compound & case & method & remark & ΔE relative to the polar Pca2_1 film [meV per formula unit] \\
\hline
ZrO₂ + 3.12 at.% Be (cation basis), orthorhombic Pbca, antipolar, with 1.56% of O sites empty to balance the dopant charge & film constrained in plane to the (001) net of the polar phase, biaxially strained by +2%, own lowest-energy orientation, alloy modeled by one Zr₃₁BeO₆₃ SQS & DFT (LDA) & not checked against measurements & -21.6 \\
antipolar orthorhombic (Pbca) Hf0.5Zr0.5O2 with Y on 6.25% of the cation sites and Ta on 6.25% of the cation sites & clamped to the polar phase's (001) plane at +2% biaxial strain, in its own lowest orientation, one quasi-random Hf14Zr14Y2Ta2O64 cell & HSE06 on r2SCAN+rVV10 geometries & not checked against measurements & -9.7 \\
ZrO₂ in the tetragonal P42/nmc structure with La replacing 6.25% of the cations, charge-balanced by vacancies on 1.56% of the O sites & film constrained in plane to the (111) net of the polar phase, biaxially strained by -2%, own lowest-energy orientation, alloy modeled by one Zr₃₀La₂O₆₃ SQS & DFT-PBEsol & the same calculation in r2SCAN+rVV10 missed its lab check & -24.2 \\
tin-doped ZrO₂, monoclinic P21/c polymorph, 6.25% cation-site doping & film constrained in plane to the (001) net of the polar phase, biaxially strained by -2%, own lowest-energy orientation, alloy modeled by one Zr₃₀Sn₂O₆₄ SQS & DFT-r2SCAN & not checked against measurements & -39.0 \\
P21/c HfO₂ with 6.25% of the cations replaced by Y and 6.25% by Nb & film constrained in plane to the (001) net of the polar phase, biaxially strained by 0%, own lowest-energy orientation, alloy modeled by one Hf₂₈Y₂Nb₂O₆₄ SQS & DFT-PBEsol & not checked against measurements & -47.0 \\
tetragonal polymorph of ZrO₂ (P42/nmc) & +3% biaxial strain relative to the polar phase's (101) plane, lowest-energy orientation for this phase & r2SCAN+rVV10 & this method missed its lab check; the tetragonal cell is distorted, and is tetragonal only on average & 1.4 \\
HfO₂ with the monoclinic P21/c structure, Sc acceptors on 12.5% of the cation sublattice, O-site vacancies (3.12%) providing charge compensation & film constrained in plane to the (001) net of the polar phase, biaxially strained by -2%, own lowest-energy orientation, alloy modeled by one Hf₂₈Sc₄O₆₂ SQS & HSE06 on r2SCAN+rVV10 geometries & not checked against measurements & -46.4 \\
Hf₀.₅Zr₀.₅O₂ + 3.12 at.% Zn (cation basis), orthorhombic Pbca, antipolar, with 1.56% of O sites empty to balance the dopant charge & film constrained in plane to the (111) net of the polar phase, biaxially strained by 0%, own lowest-energy orientation, alloy modeled by one Zr₁₆Hf₁₅ZnO₆₃ SQS & r2SCAN+rVV10 & not checked against measurements & -10.7 \\
Y-doped polar orthorhombic ZrO₂ (Pca2₁) with Y on 12.5% of cation sites and charge-compensating vacancies on 3.12% of O sites & film constrained in plane to the (001) net of the polar phase, biaxially strained by -2%, own lowest-energy orientation, alloy modeled by one Zr₂₈Y₄O₆₂ SQS & r2SCAN+rVV10 & not checked against measurements; a more distorted form of the stress-free polar phase is lower & -24.7 \\
Sr-doped polar orthorhombic HfO₂ (Pca2₁) with Sr on 6.25% of cation sites and charge-compensating vacancies on 3.12% of O sites & film constrained in plane to the (111) net of the polar phase, biaxially strained by 0%, own lowest-energy orientation, alloy modeled by one Hf₃₀Sr₂O₆₂ SQS & DFT-PBEsol & not checked against measurements & 0.0 \\
N:HfO₂ (antipolar Pbca, N on 3.12% of anion sites, compensating V_O on 1.56% of O sites) & epitaxially constrained to the polar phase's -2% biaxially strained (001) plane, in its own most stable orientation, Hf₃₂O₆₁N₂ cell & r2SCAN+rVV10 & not checked against measurements & -49.5 \\
Mg-doped polar orthorhombic Hf₀.₅Zr₀.₅O₂ (Pca2₁) with Mg on 3.12% of cation sites and charge-compensating vacancies on 1.56% of O sites & film constrained in plane to the (001) net of the polar phase, biaxially strained by +3%, own lowest-energy orientation, alloy modeled by one Zr₁₆Hf₁₅MgO₆₃ SQS & HSE06 on r2SCAN+rVV10 geometries & not checked against measurements & -22.9 \\